DFT results

Crystal	Case	Functional	Distance between O and the closest W atom [Å]
substitutional O on one Si site 0.5 Å below the Si-terminated (112) surface of tetragonal WSi2	O moves off-site on relaxation	rev-vdW-DF2	2.11